Simulation summary

We ran HSE on monoclinic Cs₄F₁₀O₂Sn₂ (C2/m) and found that its computed minimum direct band gap is 5.14 eV.
When cubic FORh (P2₁3) is calculated with r²SCAN, the compression modulus is 213 GPa.
When the (010) surface of ThCo (Cmcm) (no spin) is calculated with GGA-PBE, the surface energy σ is 0.96 J/m².
When the rhombohedral H₈La₈NaS₆(0001) surface (R3m) (a different cut) is calculated with r²SCAN, the surface energy σ is 0.80 J/m².
We ran RPBE on rhombohedral BaNa₄O₃ (R-3) (compare: mixture) and found that its RPBE equilibrium volume is 17.42 Å3/atom and its formation energy computed using the RPBE functional is -1.362 eV atom⁻¹.
When the (110) surface of Mn3Ni4Sb3 (Imm2) is calculated with RPBE (remark: on the Ni side of (110), nearest to Mn and Ni), the activation barrier Ea for dissociating gaseous CO on the surface, calculated with the RPBE functional is 0.74 eV, the RPBE energy barrier for CO dissociation from the molecularly adsorbed state is 2.18 eV, the DFT-RPBE transition state energy for dissociative chemisorption of CO is 0.74 eV and the RPBE energy of CO fragments coadsorbed on neighboring sites is -0.03 eV.
When the B2 ruthenium monosilicide(211) surface is calculated with r²SCAN, the vacuum work function is 4.83 eV.
When the (111) surface of KH4F5 (P4/nbm) is calculated with r2SCAN+rVV10, the VBM depth below vacuum is 9.69 eV.